formula & symmetry & system & method & remark & result \\
\hline
gallium sulfide (Ga$_{2}$S$_{3}$) & Cm & +1.6% uniaxial deformation along [001] & PBEsol & doubtful & directionally averaged hole effective mass (harmonic mean) 1.044 m₀ \\
lanthanum gallium nitride (LaGaN$_{2}$) & P3$_{1}$21 & - & OFR2 & - & directionally averaged hole effective mass (harmonic mean) 1.243 m₀ \\
C$_{6}$H$_{4}$N$_{2}$O & P2$_{1}$/c & P = 0.5 GPa & rVV10 & doubtful & directionally averaged hole effective mass (harmonic mean) 4.583 m₀ \\
La$_{2}$OSeF$_{2}$ & R$\bar{3}$m & P = 4 GPa & PBEsol & - & directionally averaged hole effective mass (harmonic mean) 1.177 m₀ \\
ZrSn2Se3S3 & R3 & - & rev-vdW-DF2 & doubtful: the gap is so narrow that the bands may be inverted & directionally averaged hole effective mass (harmonic mean) 0.528 m₀ \\
TiSi$_{2}$O$_{6}$ & C2 & sheared by +3.6% between the [001] and [010] axes & PBEsol & - & directionally averaged hole effective mass (harmonic mean) 2.497 m₀; strain-induced change in total energy 1.250 meV/atom; stress in shear 0.772 GPa \\
Cs$_{4}$Rb$_{4}$ZnHgBi$_{4}$ & C2/m & P = 0.5 GPa & PBEsol & doubtful & directionally averaged hole effective mass (harmonic mean) 1.017 m₀ \\
AgLi2PSe4 & I-42m & - & r2SCAN & - & directionally averaged hole effective mass (harmonic mean) 0.958 m₀ \\
Cu$_{2}$HgSiS$_{2}$TeSe & P1 & (001) biaxial strain, ε = -3% & optPBE-vdW & - & directionally averaged hole effective mass (harmonic mean) 0.650 m₀ \\
AgC$_{2}$N$_{3}$ & Cmcm & +2% [001] uniaxial strain, lateral dimensions fixed & PBEsol & doubtful & directionally averaged hole effective mass (harmonic mean) 1.187 m₀ \\
calcium indium telluride (CaIn$_{2}$Te$_{4}$) & I422 & - & r2SCAN & - & directionally averaged hole effective mass (harmonic mean) 0.498 m₀ \\
C$_{4}$H$_{6}$N$_{2}$Te$_{3}$ & P2$_{1}$/c & - & rVV10 & - & directionally averaged hole effective mass (harmonic mean) 1.188 m₀ \\
Au$_{2}$HgSiSeTe$_{3}$ & P1 & - & PBEsol & doubtful: the gap is so narrow that the bands may be inverted & directionally averaged hole effective mass (harmonic mean) 0.413 m₀ \\
Zn$_{3}$S$_{2}$Se & R3m & - & PBEsol & - & directionally averaged hole effective mass (harmonic mean) 0.341 m₀ \\
Ge2H2Cl4 & P21/c & - & EV93 & doubtful & directionally averaged hole effective mass (harmonic mean) 9.324 m₀ \\
paraelectric PbBi$_{2}$Ta$_{2}$O$_{9}$ & - & - & r2SCAN & - & directionally averaged hole effective mass (harmonic mean) 0.840 m₀; median optical excitation energy 6.580 eV \\